Calculations on a surface Hf atom (bonded to 3 O and 4 F, and to N of the adsorbate; 2.6 Å below the adsorbate-free surface's top heavy atom) beside intact adsorbed Hf(NMe2)4 on amorphous HfO2 with 6.7 F per nm² (coverage 0.84 per nm²) with HSE06 ΔSCF on r²SCAN+rVV10 geometries (remark: its lab check passed, but had no case like this; one small patch, and a learned potential made the glass; the surface is metastable, as it has a lower form; less sure for a transition metal in a compound) yield a Hf 4f7/2 BE shift from the substrate signal of 0.67 eV.